CdSnSTe [P21/m, no. 11] / GGA-PBEsol / E_form -0.4 eV/atom
CuGaP2Se6 [P-31c, no. 163] / r2SCAN+D3(BJ) / E_form -0.3 eV/atom